Simulation summary

- Ru2Cu (I4/mcm, No. 140): PBE DOS within ~0.2 eV of EF 1.160 states/eV per atom
- Cs2HF (R-3m, No. 166), -1.2% uniaxial strain along [0001]: PET-OMAD-S+D3(BJ) (machine-learned potential) lowest zone-center optical phonon frequency (negative if imaginary) 50.28 1/cm
- LiCu3In2 (P63/mmc, No. 194): PBE density 6.264 g cm⁻³, average nearest-neighbor distance 2.542 angstrom, lattice constant a 4.275 angstrom, length of lattice vector c 14.31 angstrom
- Ge3Si (P63mc, No. 186): PET-OMat-S (machine-learned potential) E_f 0.02 eV/atom
- HfSn3S4O4 (Cmmm, No. 65): LDA (remark: doubtful: it includes the strain energy of another functional's geometry) E_f -1.35 eV/atom
- NaMgAs (P4/nmm), at 1 GPa: PBEsol (remark: without LO-TO splitting) top zone-centre optical mode 318 1/cm
- CdMg2ZnO4 (Pm, No. 6): PBEsol+D3 calculated minimum vertical band gap 1.433 eV
- TiPd5 (F-43m): rSCAN DOS within ~0.2 eV of EF 0.742 states/eV per atom